1. fcc Ir Σ3(111)[1-10] symmetric tilt GB (coherent twin) with C solute, interstitial occupancy, solute areal density of 3.12×10¹⁴ cm⁻²: r²SCAN (remark: the solute's site lies off the boundary plane) shortest C-Ir distance 2.02 Å, Bader charge of the C solute -0.66 e, expansion normal to the boundary, relative to the clean one 0.15 Å